At the r2SCAN level, a sheet of Sc4SeTe2S3 (remark: doubtful: it includes the strain energy of another functional's geometry) shows an energy of mixing from Sc4SeTe5 and Sc4SeS5 as such sheets of 45.29 meV/atom.